Crystal & Space group & System & Functional & Result \\
\hline
ordered TaSe0.25S1.75 & R3m, #160 & - & rVV10 & ΔH_f -1.08 eV atom⁻¹ \\
Zn5NiPd & P4/mmm, #123 & Fe dopant on a Ni site (FeNi), 1 in 4 & PBEsol & ΔE_sub 1.15 eV \\